crystal; case; theory; remark; result
amorphous form of InGaZnO₄; "O atom (bonded to 3 In and 1 Ga; 2.67 Å from the defect) at an O vacancy (charge +2; the missing O was bonded to 3 In and 1 Ga; nearest metals Ga at 2.1 Å, In at 2.3 Å, In at 2.4 Å, In at 2.5 Å and Zn at 3.1 Å)"; LAK on r2SCAN geometries; "such values missed their lab check; a learned potential made the glass; includes a lasting rearrangement of the glass"; ¹⁷O C_Q 2.33 MHz
α-cristobalite SiO₂ (101) with silanol number αOH = 4.9 nm⁻² (single silanols); "O atom (bonded to C and Al; accepting an H bond from O; one of 2 alike) of intact adsorbed Al(OMe)3, surface concentration Γ = 0.61 nm⁻²"; r2SCAN ΔSCF on r2SCAN+rVV10 geometries; its lab check passed, but had no case like this; "O 1s core-level binding energy (CLBE, from the surface's pre-adsorption vacuum level, aligned to one measured peak) 537.05 eV; O 1s BE shift from the substrate signal -0.92 eV; initial-state O 1s chemical shift referenced to the substrate signal -0.97 eV; final-state (screening) contribution to the O 1s binding energy shift from the substrate line 0.05 eV"
SiCl adsorbed on Mo(110) with an Si precoverage of 14.3 nm⁻²; surface cell area 1.12 nm²; rev-vdW-DF2; this method missed its lab check on clean surfaces; E_f [SiH₄(g)/HCl(g)/H₂(g) reference] -1.19 eV
a free-standing (101) film of 5 cation layers cut from tetragonal (P42/nmc) HfO2; indexed on a 3.6 × 3.6 × 5.2 Å cell, with 1 × (O replaced by 2 F) on each face per 45 Å² cell; r2SCAN+rVV10; "not checked against measurements; it may have no barrier to the lower form; only metastable"; "ECoN in cation layer 1 from the surface (mean of both sides) 5.8; ECoN in cation layer 2 from the surface (mean of both sides) 6.7; ECoN in cation layer 3 from the surface (mean of both sides) 6.8"
the reaction H2* + Cl* → HCl* + H* on Ru(0001) precovered with 6.9 Cl per nm²; 1.02 nm² cell; r2SCAN+rVV10//rev-vdW-DF2; "the same calculation in rev-vdW-DF2 missed its lab check on clean surfaces' barriers; an adsorbed state may be short-lived"; Ea,rev (from separately adsorbed products) 0.87 eV
calcium and molybdenum co-doped tetragonal-phase ZrO₂ (P42/nmc), at 3.12% and 3.12% of cation sites, respectively; σ = 0, single SQS configuration, Zr₃₀CaMoO₆₄; r2SCAN+rVV10; -; "effective coordination number of Ca 7.8; mean bond length at Ca sites 2.347 Å; effective coordination number of Zr 6.7; mean bond length at Zr sites 2.153 Å; effective coordination number of Mo 4.0; mean bond length at Mo sites 1.796 Å"
Si-I; interstitial H adjacent to interstitial O (Hᵢ–Oᵢ), charge state +1, Cs symmetry; PBEsol at r2SCAN's lattice; -; "average distance between the defect H and its 2 neighbouring Si atoms in a supercell of 64 lattice sites sampled at a single k-point 1.628 Å; average distance between the defect O and its 2 neighbouring Si atoms in a supercell of 64 lattice sites sampled at a single k-point 1.654 Å"